Simulation summary

ZnCa2Ge2O7 (P-42_1m) / DFT (PBEsol) / energy of formation -2.2 eV per atom
Co5Fe2 (R-3m) / DFT (PBEsol) / net moment 1.7 μB per atom